According to r2SCAN+rVV10, BiIn3Te4 (No. 71) has a ρλ along the worst axis of 16.5 ×10⁻¹⁶ Ω m².
At the r2SCAN meta-GGA level, GaIr4Sc2Si3 (No. 115) shows a ρλ along the worst axis of 19.3 ×10⁻¹⁶ Ω m².
At the r2SCAN meta-GGA level, Ag2AuMg4 (No. 166) shows a ρλ along the worst axis of 27.6 ×10⁻¹⁶ Ω m².
According to r2SCAN meta-GGA, Ga11Hf3ZnZr (No. 99) has a ρλ along the worst axis of 39.2 ×10⁻¹⁶ Ω m².
At the r2SCAN+U level, W3O8 (Cmmm) shows a ρλ along the worst axis of 259 ×10⁻¹⁶ Ω m² and a spin polarization of the current of 100 %.
At the r2SCAN meta-GGA level, Sc2PdSi3 (P6/mmm) shows a ρλ along the worst axis of 20.5 ×10⁻¹⁶ Ω m².
At the r2SCAN meta-GGA level, CNiTi (No. 189) shows a ρλ along the worst axis of 55.6 ×10⁻¹⁶ Ω m².
According to r2SCAN meta-GGA, In6Sn2Zn (No. 12) has a ρλ along the worst axis of 12.5 ×10⁻¹⁶ Ω m².
According to r2SCAN meta-GGA, Mo2SbS2 (P21/m) has a ρλ along the worst axis of 88.7 ×10⁻¹⁶ Ω m².
At the r2SCAN meta-GGA level, B3CoMo3 (No. 63) shows a ρλ along the worst axis of 22.1 ×10⁻¹⁶ Ω m².
At the r2SCAN meta-GGA level, Fe6GeIr (No. 123) shows a ρλ along the worst axis of 11.7 ×10⁻¹⁶ Ω m² and a spin polarization of the current of 65 %.
At the r2SCAN meta-GGA level, Au2Sc3Zn (No. 164) shows a ρλ along the worst axis of 20.4 ×10⁻¹⁶ Ω m².